Q: What does ωB97M-V//ωB97X-D3(BJ) give for gaseous CoFCl (name: chlorofluorocobalt)?
A: The Co 3d weight in the excess-electron MO of the relaxed anion is 60 %, the Co 4s weight in the excess-electron MO of the relaxed anion is 37 % and the root-mean-square orbital radius r_rms of the excess electron (relaxed anion) is 1.3 angstrom.

Task: estimate the ωB97M-V//ωB97X-D3(BJ) result for gaseous Co(allyl)(CO)2 (name: (allyl)dicarbonylcobalt).
Answer: Co 3d weight in the excess-electron MO of the relaxed anion 66 %, C 2p weight in the excess-electron MO of the relaxed anion 18 %, O 2p weight in the excess-electron MO of the relaxed anion 5 % and root-mean-square orbital radius r_rms of the excess electron (relaxed anion) 1.4 angstrom

Q: What does ωB97M-V//ωB97X-D3(BJ) give for gaseous CoOF (name: fluorooxocobalt)?
A: The Co 3d weight in the excess-electron MO of the relaxed anion is 52 %, the Co 4s weight in the excess-electron MO of the relaxed anion is 39 %, the O 2p weight in the excess-electron MO of the relaxed anion is 8 % and the root-mean-square orbital radius r_rms of the excess electron (relaxed anion) is 1.3 angstrom.